According to r²SCAN+rVV10, As<sub>18</sub>CsSc<sub>21</sub>Te<sub>6</sub> (space group P-31m) has a density of 4.74 g/cm³, an energy above competing phases of 35 meV/atom, a cohesive energy of 4.99 eV/atom and a states at Fermi level of 0.17 per eV per atom.

At the r²SCAN level, Re3C2 (space group P-6m2) shows a density of 17.76 g/cm³, a cohesive energy of 7.56 eV/atom and a states at Fermi level of 0.243 per eV per atom.

According to r²SCAN, Al<sub>8</sub>Cu<sub>9</sub>Rh (space group P-3m1) has a density of 6.44 g/cm³, a cohesive energy of 4.17 eV/atom and a states at Fermi level of 0.206 per eV per atom.

According to r²SCAN+rVV10, B<sub>3</sub>Br<sub>3</sub>N<sub>3</sub>Sb (space group Pmn2<sub>1</sub>) has a density of 3.52 g/cm³, an energy above competing phases of 23 meV/atom and a cohesive energy of 5.12 eV/atom.

According to r²SCAN+rVV10, As<sub>2</sub>GaLiZn (space group P-4m2) has a density of 5.06 g/cm³, an energy above competing phases of 75 meV/atom and a cohesive energy of 2.96 eV/atom.

Experiment gives Li2ZrO3 (C2/c) a density of 4150 kg/m³ (298 K, theoretical density). At the r²SCAN level, Li<sub>2</sub>ZrO<sub>3</sub> (lithium zirconium oxide) (space group Cmcm) shows a density of 4.26 g/cm³, an energy above competing phases of 27 meV/atom and a cohesive energy of 5.83 eV/atom.

According to r²SCAN, AlNbNi<sub>6</sub> (space group P6<sub>3</sub>/mmc) has a density of 8.55 g/cm³, an energy above competing phases of 8 meV/atom, a cohesive energy of 5.11 eV/atom and a states at Fermi level of 0.18 per eV per atom.

At the r²SCAN level, La<sub>4</sub>NaPd<sub>15</sub> (space group P4/mmm) shows a density of 10.03 g/cm³, an energy above competing phases of 40 meV/atom, a cohesive energy of 4.57 eV/atom and a states at Fermi level of 0.41 per eV per atom.

According to r²SCAN, Ge<sub>2</sub>MgRh<sub>2</sub> (space group P-3m1) has a density of 7.77 g/cm³, an energy above competing phases of 127 meV/atom, a cohesive energy of 4.53 eV/atom and a states at Fermi level of 0.45 per eV per atom.

In the lab, AlO4W (C2/m) shows a density of 7.69 g/cm³ (single crystal). At the r²SCAN+U level, AlO<sub>4</sub>W (space group P2<sub>1</sub>/c) shows a density of 7.72 g/cm³ and an energy above competing phases of 48 meV/atom.

At the r²SCAN level, S<sub>3</sub>SeSnSr<sub>3</sub> (space group Pm-3m) shows a density of 4.17 g/cm³, an energy above competing phases of 54 meV/atom and a cohesive energy of 4.41 eV/atom.

At the r²SCAN+U level, Cu(NO3)2 (space group Pmn21) shows a density of 2.65 g/cm³ and an energy above competing phases of -83 meV/atom.